S₂Ti in P3̄m1, #164, sheet, 2-layer
functional: optB88-vdW
work function: 5.9 eV

CoNiSi₂ (110) surface in Pmc2₁, #26, 8.2 Å thin film
functional: DFT-PBE
work function: 4.5 eV

CeTe, (110) film, about 8 Å thick
functional: DFT (LDA)
work function: 3.1 eV

In2AlP3 in P-3m1, (10-10) surface, 13.0 Å film
functional: DFT-PBEsol
work function: 4.6 eV

AuSe₂Tl (100) surface in I4̄m2, #119, 5.5 Å thin film
functional: DFT-r2SCAN
work function: 5.0 eV

epsilon-FeSi-type NiSi (001) surface, 11.2 Å thin film
functional: DFT-r2SCAN
work function: 4.8 eV
experiment: NiSi (Pnma): work function = 4.82 eV

rutile O₂V (001) surface, 4.3 Å thin film
functional: RPBE
work function: 4.8 eV
experiment: O2V (P21/c): work function = 4.81 eV

La2Ni2I in P-6m2, (11-20) surface, 6.1 Å film
functional: DFT-PBEsol
work function: 3.2 eV